Relaxed structures from a DFT study of the reaction InMe3 → InMe2* + Me* (dissociative adsorption) on bare Pt(111)

They can include metastable forms and reference structures, such as a clean host or a free molecule. Learned potentials proposed many of the starting structures, and made any amorphous part.

A slab (C3H9InPt64), relaxed in r2SCAN+rVV10 with the first 32 atoms held:
77
Lattice="11.1024 0 0 -5.5512 9.615 0 0 0 25" pbc="T T F"
Pt 0 1.603 6
Pt 2.776 1.603 6
Pt 5.551 1.603 6
Pt 8.327 1.603 6
Pt -1.388 4.006 6
Pt 1.388 4.006 6
Pt 4.163 4.006 6
Pt 6.939 4.006 6
Pt -2.776 6.41 6
Pt 0 6.41 6
Pt 2.776 6.41 6
Pt 5.551 6.41 6
Pt -4.163 8.814 6
Pt -1.388 8.814 6
Pt 1.388 8.814 6
Pt 4.163 8.814 6
Pt 1.388 0.801 8.266
Pt 4.163 0.801 8.266
Pt 6.939 0.801 8.266
Pt 9.715 0.801 8.266
Pt 0 3.205 8.266
Pt 2.776 3.205 8.266
Pt 5.551 3.205 8.266
Pt 8.327 3.205 8.266
Pt -1.388 5.609 8.266
Pt 1.388 5.609 8.266
Pt 4.163 5.609 8.266
Pt 6.939 5.609 8.266
Pt -2.776 8.012 8.266
Pt 0 8.012 8.266
Pt 2.776 8.012 8.266
Pt 5.551 8.012 8.266
Pt 0.001 0.002 10.507
Pt 5.551 0.012 10.51
Pt 8.326 -0.001 10.502
Pt 1.391 2.407 10.507
Pt 4.172 2.415 10.518
Pt 6.932 2.415 10.518
Pt 9.711 2.407 10.507
Pt 0 4.814 10.503
Pt 2.784 4.807 10.513
Pt 8.319 4.808 10.514
Pt -1.393 7.216 10.503
Pt 1.393 7.216 10.504
Pt 4.181 7.204 10.542
Pt 6.921 7.203 10.544
Pt -2.775 9.613 10.502
Pt 5.552 4.833 10.561
Pt 0 1.611 12.789
Pt 2.767 1.604 12.785
Pt 5.553 1.582 12.835
Pt 8.337 1.605 12.787
Pt -1.38 4.015 12.787
Pt 1.382 4.014 12.787
Pt 4.144 4.022 12.814
Pt 6.961 4.024 12.814
Pt -2.762 6.426 12.787
Pt 0.001 6.419 12.787
Pt 2.764 6.424 12.786
Pt -4.153 8.83 12.784
Pt -1.383 8.822 12.793
Pt 1.384 8.821 12.792
Pt 4.153 8.831 12.782
Pt 5.551 6.447 13.012
In 5.553 3.158 15.11
C 5.54 6.597 15.061
H 5.378 7.641 15.331
H 6.506 6.26 15.441
H 4.722 5.989 15.456
H 2.978 3.876 15.797
H 8.083 4.063 15.757
H 3.177 2.121 15.947
H 7.972 2.315 16.028
C 3.638 3.087 16.155
C 7.459 3.268 16.164
H 3.824 3.199 17.224
H 7.256 3.443 17.221

A slab (C3H9InPt64), relaxed in r2SCAN+rVV10 with the first 32 atoms held:
77
Lattice="11.1024 0 0 -5.5512 9.615 0 0 0 25" pbc="T T F"
Pt 0 1.603 6
Pt 2.776 1.603 6
Pt 5.551 1.603 6
Pt 8.327 1.603 6
Pt -1.388 4.006 6
Pt 1.388 4.006 6
Pt 4.163 4.006 6
Pt 6.939 4.006 6
Pt -2.776 6.41 6
Pt 0 6.41 6
Pt 2.776 6.41 6
Pt 5.551 6.41 6
Pt -4.163 8.814 6
Pt -1.388 8.814 6
Pt 1.388 8.814 6
Pt 4.163 8.814 6
Pt 1.388 0.801 8.266
Pt 4.163 0.801 8.266
Pt 6.939 0.801 8.266
Pt 9.715 0.801 8.266
Pt 0 3.205 8.266
Pt 2.776 3.205 8.266
Pt 5.551 3.205 8.266
Pt 8.327 3.205 8.266
Pt -1.388 5.609 8.266
Pt 1.388 5.609 8.266
Pt 4.163 5.609 8.266
Pt 6.939 5.609 8.266
Pt -2.776 8.012 8.266
Pt 0 8.012 8.266
Pt 2.776 8.012 8.266
Pt 5.551 8.012 8.266
Pt 5.551 0 10.502
Pt 8.319 0.003 10.504
Pt 1.383 2.404 10.507
Pt 4.16 2.402 10.508
Pt 6.935 2.422 10.543
Pt 9.709 2.409 10.513
Pt -0.014 4.808 10.517
Pt 2.775 4.809 10.503
Pt 5.564 4.797 10.543
Pt -4.161 7.204 10.513
Pt -1.395 7.199 10.518
Pt 1.377 7.206 10.51
Pt 4.161 7.205 10.503
Pt -2.778 9.61 10.508
Pt 5.546 9.611 10.503
Pt 8.303 4.795 10.559
Pt -0.007 1.592 12.786
Pt 2.765 1.595 12.791
Pt 5.539 1.583 12.784
Pt 8.316 1.587 12.787
Pt -1.397 3.982 12.811
Pt 1.388 3.997 12.784
Pt 4.143 4.007 12.782
Pt -2.802 6.417 12.813
Pt 0.017 6.42 12.833
Pt 2.765 6.411 12.794
Pt 5.531 6.415 12.788
Pt -4.176 8.812 12.789
Pt -1.396 8.819 12.788
Pt 1.381 8.807 12.793
Pt 4.153 8.81 12.787
Pt 6.904 3.988 13.011
C 6.764 3.918 15.06
In -1.316 5.645 15.115
H 5.92 3.282 15.329
H 6.599 4.932 15.431
H 7.687 3.491 15.461
H -0.617 3.041 15.719
H -3.363 7.354 15.82
H -1.819 8.22 15.855
H 0.749 4.131 16.016
C -0.326 3.999 16.148
C -2.321 7.293 16.132
H -0.587 4.04 17.206
H -2.254 7.127 17.208

A slab (C3H9InPt64), relaxed in r2SCAN+rVV10 with the first 32 atoms held:
77
Lattice="11.1024 0 0 -5.5512 9.615 0 0 0 25" pbc="T T F"
Pt 0 1.603 6
Pt 2.776 1.603 6
Pt 5.551 1.603 6
Pt 8.327 1.603 6
Pt -1.388 4.006 6
Pt 1.388 4.006 6
Pt 4.163 4.006 6
Pt 6.939 4.006 6
Pt -2.776 6.41 6
Pt 0 6.41 6
Pt 2.776 6.41 6
Pt 5.551 6.41 6
Pt -4.163 8.814 6
Pt -1.388 8.814 6
Pt 1.388 8.814 6
Pt 4.163 8.814 6
Pt 1.388 0.801 8.266
Pt 4.163 0.801 8.266
Pt 6.939 0.801 8.266
Pt 9.715 0.801 8.266
Pt 0 3.205 8.266
Pt 2.776 3.205 8.266
Pt 5.551 3.205 8.266
Pt 8.327 3.205 8.266
Pt -1.388 5.609 8.266
Pt 1.388 5.609 8.266
Pt 4.163 5.609 8.266
Pt 6.939 5.609 8.266
Pt -2.776 8.012 8.266
Pt 0 8.012 8.266
Pt 2.776 8.012 8.266
Pt 5.551 8.012 8.266
Pt 1.388 2.4 10.507
Pt 4.163 2.399 10.508
Pt 6.939 2.42 10.539
Pt 9.715 2.399 10.508
Pt -0.007 4.803 10.505
Pt 2.782 4.803 10.505
Pt -1.398 7.198 10.509
Pt 1.388 7.207 10.503
Pt 4.173 7.198 10.509
Pt 6.939 7.209 10.53
Pt -5.548 9.607 10.512
Pt -2.779 9.607 10.512
Pt 0.001 9.613 10.502
Pt 2.775 9.613 10.501
Pt 5.572 4.795 10.55
Pt 8.307 4.795 10.551
Pt -0.001 1.594 12.79
Pt 2.777 1.594 12.79
Pt 5.55 1.582 12.784
Pt 8.329 1.583 12.784
Pt -1.376 3.996 12.79
Pt 1.388 3.995 12.788
Pt 4.151 3.995 12.789
Pt -2.757 6.391 12.817
Pt 0.006 6.4 12.788
Pt 2.769 6.4 12.788
Pt 5.532 6.39 12.816
Pt -4.164 8.831 12.84
Pt -1.382 8.811 12.781
Pt 1.388 8.799 12.79
Pt 4.158 8.81 12.781
Pt 6.939 3.971 13.007
C 6.937 3.845 15.058
In -4.167 7.266 15.121
H 6.942 2.793 15.345
H 6.032 4.325 15.434
H 7.837 4.334 15.438
H 4.38 6.447 15.773
H -1.596 6.485 15.761
H -1.787 8.23 16.014
H 4.533 8.2 15.993
C 5.02 7.239 16.162
C -2.253 7.255 16.165
H -2.438 7.081 17.225
H 5.207 7.089 17.226

A slab (C3H9InPt64), relaxed in r2SCAN+rVV10 with the first 32 atoms held:
77
Lattice="11.1024 0 0 -5.5512 9.615 0 0 0 25" pbc="T T F"
Pt 0 1.603 6
Pt 2.776 1.603 6
Pt 5.551 1.603 6
Pt 8.327 1.603 6
Pt -1.388 4.006 6
Pt 1.388 4.006 6
Pt 4.163 4.006 6
Pt 6.939 4.006 6
Pt -2.776 6.41 6
Pt 0 6.41 6
Pt 2.776 6.41 6
Pt 5.551 6.41 6
Pt -4.163 8.814 6
Pt -1.388 8.814 6
Pt 1.388 8.814 6
Pt 4.163 8.814 6
Pt 1.388 0.801 8.266
Pt 4.163 0.801 8.266
Pt 6.939 0.801 8.266
Pt 9.715 0.801 8.266
Pt 0 3.205 8.266
Pt 2.776 3.205 8.266
Pt 5.551 3.205 8.266
Pt 8.327 3.205 8.266
Pt -1.388 5.609 8.266
Pt 1.388 5.609 8.266
Pt 4.163 5.609 8.266
Pt 6.939 5.609 8.266
Pt -2.776 8.012 8.266
Pt 0 8.012 8.266
Pt 2.776 8.012 8.266
Pt 5.551 8.012 8.266
Pt 2.778 0.004 10.507
Pt 5.558 0.012 10.518
Pt 8.317 0.013 10.519
Pt 11.098 0.004 10.507
Pt 1.386 2.41 10.503
Pt 4.171 2.404 10.513
Pt 9.705 2.404 10.514
Pt -0.007 4.812 10.504
Pt 2.78 4.812 10.503
Pt 5.568 4.801 10.543
Pt 8.309 4.801 10.542
Pt -4.164 7.215 10.508
Pt -1.388 7.211 10.502
Pt 1.387 7.224 10.509
Pt 4.163 7.211 10.502
Pt 6.938 2.43 10.56
Pt 0.002 1.614 12.789
Pt 2.766 1.614 12.786
Pt 5.529 1.622 12.813
Pt 8.345 1.622 12.822
Pt -1.378 4.021 12.787
Pt 1.386 4.016 12.788
Pt 4.15 4.025 12.787
Pt -2.766 6.429 12.784
Pt 0.003 6.418 12.79
Pt 2.77 6.419 12.791
Pt 5.54 6.429 12.783
Pt -4.165 8.826 12.789
Pt -1.4 8.817 12.788
Pt 1.386 8.793 12.833
Pt 4.17 8.818 12.786
Pt 6.94 4.047 13.005
In 6.935 0.74 15.109
C 6.945 4.181 15.056
H 6.971 5.234 15.338
H 6.034 3.716 15.436
H 7.839 3.678 15.431
H 9.594 0.179 15.61
H 4.383 1.704 15.656
C 5.021 0.967 16.142
H -1.031 9.613 16.12
C 8.786 0.545 16.242
H 9.052 1.522 16.648
H 3.045 9.462 17.058
H 5.231 1.263 17.171

A slab (C3H9InPt64), relaxed in r2SCAN+rVV10 with the first 32 atoms held:
77
Lattice="11.1024 0 0 -5.5512 9.615 0 0 0 25" pbc="T T F"
Pt 0 1.603 6
Pt 2.776 1.603 6
Pt 5.551 1.603 6
Pt 8.327 1.603 6
Pt -1.388 4.006 6
Pt 1.388 4.006 6
Pt 4.163 4.006 6
Pt 6.939 4.006 6
Pt -2.776 6.41 6
Pt 0 6.41 6
Pt 2.776 6.41 6
Pt 5.551 6.41 6
Pt -4.163 8.814 6
Pt -1.388 8.814 6
Pt 1.388 8.814 6
Pt 4.163 8.814 6
Pt 1.388 0.801 8.266
Pt 4.163 0.801 8.266
Pt 6.939 0.801 8.266
Pt 9.715 0.801 8.266
Pt 0 3.205 8.266
Pt 2.776 3.205 8.266
Pt 5.551 3.205 8.266
Pt 8.327 3.205 8.266
Pt -1.388 5.609 8.266
Pt 1.388 5.609 8.266
Pt 4.163 5.609 8.266
Pt 6.939 5.609 8.266
Pt -2.776 8.012 8.266
Pt 0 8.012 8.266
Pt 2.776 8.012 8.266
Pt 5.551 8.012 8.266
Pt 0 0.004 10.508
Pt 2.775 -0.001 10.502
Pt 5.55 0.012 10.509
Pt 8.326 0.001 10.502
Pt -1.392 2.409 10.508
Pt 1.39 2.409 10.506
Pt 4.171 2.416 10.517
Pt 6.931 2.417 10.518
Pt -0.001 4.815 10.504
Pt 2.783 4.809 10.512
Pt 8.318 4.809 10.515
Pt -1.394 7.216 10.503
Pt 1.392 7.216 10.503
Pt 4.18 7.206 10.542
Pt 6.921 7.205 10.544
Pt 5.551 4.834 10.558
Pt -0.001 1.617 12.789
Pt 2.765 1.607 12.784
Pt 5.55 1.584 12.832
Pt 8.335 1.609 12.787
Pt -1.384 4.02 12.79
Pt 1.381 4.019 12.788
Pt 4.143 4.026 12.811
Pt 6.956 4.027 12.816
Pt -2.765 6.427 12.79
Pt -0.002 6.421 12.788
Pt 2.762 6.428 12.786
Pt -4.155 8.832 12.785
Pt -1.385 8.823 12.791
Pt 1.382 8.825 12.79
Pt 4.152 8.835 12.783
Pt 5.549 6.451 13.008
In 5.538 3.143 15.113
C 5.533 6.573 15.06
H 5.488 7.624 15.348
H 4.648 6.053 15.434
H 6.451 6.123 15.441
H 2.966 3.901 15.772
H 8.037 4.066 15.839
H 3.139 2.144 15.915
H 7.994 2.298 15.939
C 3.611 3.102 16.135
C 7.446 3.212 16.168
H 3.781 3.206 17.208
H 7.243 3.277 17.237

A slab (C3H9InPt64), relaxed in r2SCAN+rVV10 with the first 32 atoms held:
77
Lattice="11.1024 0 0 -5.5512 9.615 0 0 0 25" pbc="T T F"
Pt 0 1.602 6
Pt 2.776 1.602 6
Pt 5.551 1.602 6
Pt 8.327 1.602 6
Pt -1.388 4.006 6
Pt 1.388 4.006 6
Pt 4.163 4.006 6
Pt 6.939 4.006 6
Pt -2.776 6.41 6
Pt 0 6.41 6
Pt 2.776 6.41 6
Pt 5.551 6.41 6
Pt -4.163 8.814 6
Pt -1.388 8.814 6
Pt 1.388 8.814 6
Pt 4.163 8.814 6
Pt 1.388 0.801 8.266
Pt 4.163 0.801 8.266
Pt 6.939 0.801 8.266
Pt 9.715 0.801 8.266
Pt 0 3.205 8.266
Pt 2.776 3.205 8.266
Pt 5.551 3.205 8.266
Pt 8.327 3.205 8.266
Pt -1.388 5.609 8.266
Pt 1.388 5.609 8.266
Pt 4.163 5.609 8.266
Pt 6.939 5.609 8.266
Pt -2.776 8.012 8.266
Pt 0 8.012 8.266
Pt 2.776 8.012 8.266
Pt 5.551 8.012 8.266
Pt 0.002 0.001 10.507
Pt 5.555 0.002 10.505
Pt 8.332 0.007 10.509
Pt -1.39 2.406 10.52
Pt 1.39 2.405 10.508
Pt 4.17 2.412 10.504
Pt 6.944 2.413 10.52
Pt -2.775 4.81 10.52
Pt -0.004 4.808 10.51
Pt 2.78 4.812 10.504
Pt 5.559 4.827 10.543
Pt -1.392 7.213 10.506
Pt 1.397 7.215 10.502
Pt 4.183 7.205 10.54
Pt 6.923 7.202 10.544
Pt -2.776 9.611 10.505
Pt 0.018 1.602 12.792
Pt 2.783 1.608 12.788
Pt 5.548 1.599 12.785
Pt 8.334 1.584 12.834
Pt -1.356 4.027 12.802
Pt 1.405 4.013 12.785
Pt 4.168 4.006 12.785
Pt 6.927 4.018 12.817
Pt -2.762 6.433 12.793
Pt 0.013 6.424 12.786
Pt 2.774 6.418 12.785
Pt -4.152 8.824 12.787
Pt -1.379 8.821 12.79
Pt 1.394 8.82 12.791
Pt 4.163 8.823 12.786
Pt 5.553 6.418 12.992
C 5.526 6.43 15.046
In 8.333 3.214 15.097
H 5.533 5.395 15.393
H 4.616 6.934 15.371
H 6.41 6.965 15.393
H 5.727 2.487 15.627
H -0.112 3.464 15.803
H -0.881 5.063 15.882
C -1.002 4.006 16.117
C 6.628 2.486 16.239
H 6.855 1.464 16.547
H 6.494 3.117 17.119
H -1.173 3.873 17.187
